{"compound": "NbTa₂AsP₂", "space_group": "Amm2", "system": "under uniaxial strain of -3% in the [001] direction", "method": "PBEsol", "remark": "without LO-TO splitting", "highest zone-center phonon frequency [cm-1]": 381}
{"compound": "calcium strontium gallium silicide (CaSrGaSi)", "space_group": "Amm2", "method": "r2SCAN", "electron-phonon coupling constant λ": 0.211, "electrons' mean free path at 300 K [nm]": 8.601}